Calculations on the reaction Ru(acac)3* + O* → Ru(CH3C(O)CHC(CH2)O)(acac)2* + OH* on Ru(0001) precovered with 5.0 O per nm² (1.59 nm² cell, acac: acetylacetonate) with harmonic transition-state theory on r2SCAN+rVV10//rev-vdW-DF2 (remark: the same calculation in rev-vdW-DF2 missed its lab check on clean surfaces' barriers; may be too fast, as any rise to the separated fragments isn't counted) yield a log10(kf/s⁻¹) at 200 °C, per site at unit coverages of -1.0, a log10(kf/s⁻¹) at 300 °C, per site at unit coverages of 1.4 and a log10(kf/s⁻¹) at 400 °C, per site at unit coverages of 3.1.

With r2SCAN+rVV10, we obtain for potassium ad-atom on a single freestanding sheet of 2H-phase MoS2 a stable charge state at midgap Fermi level of 1 e.

Calculations on Ta at the Ti position in Ti5Si3 [No. 193] (lowest-energy inequivalent site, rich limits bounded by the elemental phases or spontaneous vacancy formation, competing compounds not considered) with RPBE on r2SCAN geometries (remark: not checked against measurements) yield a dissolution energy of Ta from bulk Ta (Ti-rich) of 0.30 eV and a dissolution energy of Ta from bulk Ta (Si-rich) of -0.90 eV.

Calculations on SiH on the (111) surface of rhodium precovered with 7.0 SiCl species per nm² (A = 1.01 nm²) with rev-vdW-DF2 (remark: this method missed its lab check on clean surfaces) yield a formation energy relative to SiH4(g) and H2(g) of -1.82 eV and a shift in adsorption energy vs. the clean surface (positive if weaker) of 0.03 eV.

With ωB97M-V/C-PCM//B3LYP-D4, we obtain for the cleavage of the Si–N bond of the silicon nitride cluster model SiF3-N(SiH3)2 by H2SO4 in aqueous solution (microsolvated by 3 additional H2O, c(preassociated etchant) = 1 mol/L, associative path) (remark: this method missed its lab check; in ωB97M-V/SMD it lies below a neighboring minimum, so is no barrier from that side) a G(TS3, H transfer) − G(isolated reactants) at 25 °C of 30.8 kJ mol⁻¹.

Calculations on Sb at the Ga position in ZnInGaO4 [No. 160] (ordered model, q = 0, orientational average) with PBEsol (partly with r2SCAN force constants) + T-matrix and Boltzmann transport (remark: the same calculation in r2SCAN missed its lab check; the real, disordered material conducts heat much less well) yield a defect concentration at which κ_latt(300 K) is 10% below its defect-free value of 1.3e+19 cm⁻³ and a defect concentration at which κ_latt(300 K) is 50% below its defect-free value of 3.4e+20 cm⁻³.

With DD-r2SCAN, we obtain for Pt on Zr's site in monoclinic ZrO2 [P21/c] (in its lowest form at each charge) (remark: the supercell may bias an open shell's anisotropy; not checked against measurements) a min eig(Pij), elastic dipole tensor, q = +1, EF − E_VBM = 0 (positive for expansion) of -9.8 eV, a middle eigenvalue of the elastic dipole tensor, charge state +1, EF at the valence band maximum (positive for lattice expansion) of -1.1 eV and a largest elastic dipole eigenvalue at charge +1, Fermi energy at the valence-band maximum (positive if the lattice expands) of 8.8 eV.

With hybrid DFT (HSE06), we obtain for P at the C position in B4C [No. 8] (lattice site of multiplicity 2 and Wyckoff letter a, bonded to 6 B, bond lengths averaging 1.74 Å) (remark: this method missed its lab check) a q_max (stable charge states) of 1 e and a lowest stable charge state of -1 e.

With ωB97M-V/SMD//B3LYP-D4, we obtain for the third transition state in the aqueous cleavage of the Si-Si bond of SiH2(OH)-SiH2OH (a cluster model of silicon) by water (3 further explicit waters, in pure water, associative path; at this point: 3 H transfers) an intrinsic atomic orbital partial charge on the central silicon atom of 1.36 e and a leaving-silicon IAO charge of 0.37 e.

With r2SCAN+rVV10, we obtain for the etch step (*Ge)SiI3 + I2(g) → *GeI + SiI4(g) (I2 breaking the last Si-Ge back bond) on H-covered Ge(111) with one adatom bound to each topmost Ge (in-plane cell area of 1.25 nm²) (remark: its k-points omit Γ, so the gap may be too wide) a slab HOMO energy vs. vacuum before the reaction step of -4.91 eV, a lowest unoccupied orbital energy of the initial slab on the absolute vacuum scale of -3.42 eV, a highest occupied eigenvalue of the reacted slab, referenced to the vacuum level, with no gas-phase products present of -4.95 eV and an E_LUMO − E_vac of the slab (after the step, any gaseous product desorbed) of -3.46 eV.

Calculations on gaseous ClCO (name: chloroformyl radical) with binary-encounter-Bethe (BEB) theory on Hartree-Fock orbitals with an ωB97M-V threshold (remark: not checked against measurements) yield an electron energy at the peak of the ionisation cross section of 84 eV.

With RPBE//rev-vdW-DF2, we obtain for the dissociation of Ta(NH3)I2* into Ta(NH2)I2* and H* on N-terminated ε-TaN(10-11) (remark: the barrier may be too low, as DFT didn't follow the whole path; the barrier may be far too high, as the path may not begin at the reactant's lowest pose) a transition-state energy relative to the adsorbed reactant of 1.21 eV.

Calculations on the reaction Al(CH3)3* → Al(CH3)2* + CH3* on Al-terminated θ-CuAl2(001) precovered with 2.2 hfac per nm² (1.83 nm² cell, hfac: hexafluoroacetylacetonate) with harmonic transition-state theory on optB88-vdW//rev-vdW-DF2 (remark: the same calculation in rev-vdW-DF2 missed its lab check on clean surfaces' barriers; the layer rearranges into a lower form than its reference; the surface itself rearranges; counts from the reactant's rearranged layer; the search may have missed a lower arrangement of the layer; may be too fast, as any rise to the separated fragments isn't counted) yield a log10(kf/s⁻¹) at 200 °C of 4.5, a log10(kf/s⁻¹) at 300 °C of 5.5 and a log10(kf/s⁻¹) at 400 °C of 6.2.

With scalar-relativistic r2SCAN, we obtain for an isolated neutral Kr–W atom pair (lowest-energy state found, ratio of the interatomic potential to the unscreened nuclear repulsion) (remark: not checked against measurements; lacks spin-orbit coupling, which matters here) a screening function χ at an internuclear separation of 1.8 Å of 0.000417, a screening function χ at an internuclear separation of 2 Å of 0.000222, a screening function χ at an internuclear separation of 2.2 Å of 0.000124, a screening function χ at an internuclear separation of 2.4 Å of 6.45e-05, a screening function χ at an internuclear separation of 2.6 Å of 3.33e-05 and a screening function χ at an internuclear separation of 2.8 Å of 1.66e-05.

Calculations on the reaction IrH(PF3)4(g) + 23/3 NH3(g) → Ir(s) + 23/6 N2(g) + 4 PH3(g) + 12 HF(g) with r2SCAN+rVV10//rev-vdW-DF2 (remark: this method missed its lab check, putting depositions too far uphill) yield an electronic energy of reaction of 16.25 eV, a Gibbs free energy of reaction at 200 °C and 1 bar partial pressure of each gas of 6.85 eV, a Gibbs free energy of reaction at 300 °C and 1 bar partial pressure of each gas of 5.23 eV and a Gibbs free energy of reaction at 400 °C and 1 bar partial pressure of each gas of 3.60 eV.

Calculations on the gas-phase reaction Te(OMe)2 → TeH(OMe) + HCHO with CCSD(T)//PBE0-D3(BJ) (remark: not checked against measurements) yield a ΔH_rxn at 298 K of 64.7 kJ mol⁻¹.